LiNO₃ in R-3c, Mn-for-Li substitution, 1 in 8 by DFT (PBEsol) → total magnetic moment per cell 4 Bohr magnetons, maximum local spin moment 4.242 Bohr magnetons
In2AlAs2Sb in Imm2 by DFT-LDA → formation energy -0.2 eV atom⁻¹
BaCo2As2 in I4/mmm by r2SCAN+rVV10 → electronic density of states near the Fermi level (within about 0.2 eV) 0.752 states/eV per atom, near-EF spin polarization 33.01 %, maximum local spin moment 0.399 Bohr magnetons
BiSb3Se2Te4 in P1, neutral Se vacancy (next to 1 Bi and 5 Sb), 30-atom cell, from the pure elements by PBE+D3(BJ) → formation energy 2.0 eV
rock-salt NaCl in Fm-3m, (110) surface, 9.9 Å film by HSEsol → theoretical direct band gap 5.577 eV [experimental value: bulk NaCl (Fm-3m): band gap = 8.97 eV]
ZrSnS₄ in P2/m, two-dimensional crystal, 2 layers by HSE03 → valence band maximum below the vacuum level 7.1 eV
ZrTiSe₃Te in Pm, Sn-for-Ti substitution, 1 in 4 by r2SCAN+D3(BJ) → ΔE_sub 2.9 eV
wurtzite AlP in P6₃mc by r2SCAN meta-GGA → atomic volume 20 A^3/atom
PbGe₇ in P3m1 by DFT (PBE) (remark: doubtful) → electronic density of states near the Fermi level (within about 0.4 eV) 0.119 states/eV per atom
α-quartz GeO2 in P3221, (0001) surface, 7.6 Å film by DFT (PBEsol) → valence band maximum below the vacuum level 8.2 eV
Sn₃GeO₈ in Immm by DFT (PBE) → lattice parameter along the a axis 6.320 Å, b lattice parameter 6.714 Å, lattice constant c 6.731 Å
Hf₃ZrO₈ in Amm2, neutral O vacancy (site 1 of 6), 24-atom cell, from the pure elements by DFT (PBEsol) → formation energy 6.1 eV
Pt₂SSe₃ in Cm by DFT (PBEsol) → min. internuclear distance 2.404 Å
B2 RuTi in Pm-3m, (110) surface, 12.9 Å film by BLYP → electronic density of states near the Fermi level (within about 0.2 eV) 0.639 states/eV per atom
Pt₂GeSi, (100) slab, about 7 Å thick (on the ordered crystal's own axes), with Sn for the outermost Ge by DFT (PBEsol) → E_vac − EF 4.8 eV
Cd₅ZnS₃Se₃ in P3m1, Cl-for-S substitution (next to 4 Cd), 1 in 9 by DFT-LDA → ΔE_sub 0.6 eV
Ga₂TeS in R3m, two-dimensional crystal, 1 layer by SCAN → CBM effective mass 0.21 m_0
GeSi2N4 in P21/m, neutral Si vacancy (site 1 of 2), 28-atom cell by DFT (PBEsol) → total magnetic moment per cell 4 Bohr magnetons, maximum local spin moment 0.656 Bohr magnetons
Ta2O5 in Cmmm, (010) surface, 13.0 Å film by DFT (PBE) → surface energy σ 0.7 J m-2
AlPb₂TaO₆ in Pmm2, neutral O vacancy (site 2 of 5), 40-atom cell by DFT (PBEsol) (remark: doubtful) → total magnetic moment per cell 0.219 Bohr magnetons, maximum local spin moment 0.006 Bohr magnetons
W₂Mo₃S₃Se₇ in Cm, two-dimensional crystal, 2 layers by r2SCANh → theoretical energy band gap 1.7 eV
Ga₂Sc₂P₃N in I4/mmm by WC (remark: doubtful: it includes the strain energy of another functional's geometry) → formation energy -0.8 eV atom⁻¹
Fe₃Co₂Pt in P4/mmm, Ru-for-Co substitution (site 2 of 3), 12.5% Ru by DFT (PBEsol) → electronic density of states near the Fermi level (within about 0.4 eV) 1.074 states/eV per atom, near-EF spin polarization -40.65 %, total magnetic moment per cell 46.32 Bohr magnetons, maximum local spin moment 2.787 Bohr magnetons
InAlS₃ in Cm by r2SCAN+D4 (remark: doubtful) → CBM effective mass 0.41 m_0
BaSrZr2O6 in Cmcm by r2SCAN meta-GGA → mass density 5.793 g cm⁻³, mean nearest-neighbour (NN) spacing 2.225 Å, lattice parameter along the a axis 8.303 Å, b lattice parameter 8.366 Å, lattice constant c 8.309 Å, mean bond length at the Zr site for 6-fold coordination 2.103 Å
GeSiO₄ in I-4, neutral Si vacancy, 30-atom cell, from the pure elements by DFT (PBE) → formation energy 11.9 eV
rutile CrO₂ in P4₂/mnm, (001) facet, 5.8 Å film by MACE-MPA-0 (machine-learned potential) → surface energy σ 1.2 J m-2
Zr6CN5 in P-3m1, neutral Zr vacancy (site 2 of 3), 36-atom cell by DFT (PBEsol) → electronic density of states near the Fermi level (within about 0.4 eV) 0.258 states/eV per atom
CsNa₂BO₃ in Pmmn, (100) facet, 14.7 Å film by HSE06@PBE → valence band maximum below the vacuum level 5.5 eV
CdZn₂SSe₂ in P3m1 by HSE06 hybrid DFT → theoretical direct band gap 2.350 eV
D03 Fe₃Ga by DFT (PBE) → electronic density of states near the Fermi level (within about 0.2 eV) 0.947 states/eV per atom, mean magnitude of the group velocity on the Fermi surface 2.712 10⁵ m/s, near-EF spin polarization -47.56 %, maximum local spin moment 2.333 Bohr magnetons [experimental value: ordered moment = 2.18 μB (for Fe, 298 K, site D)]
WMoTe₄ in Cm, two-dimensional crystal, 1 layer by HSE06 hybrid DFT → valence band maximum below the vacuum level 5.1 eV